r²SCAN gives a Si vacancy near the interface of SiO<sub>2</sub> on the (11-20) face of 4H-SiC (4-fold C-coordinated site in 4H-SiC, 5.3 Å away from interface 1) (remark: one site in one model; one charge is only metastable; the same calculation in HSE06 missed its lab check) an ε(-3/-4) − E<sub>VBM</sub>, 4H-SiC of 2.91 eV.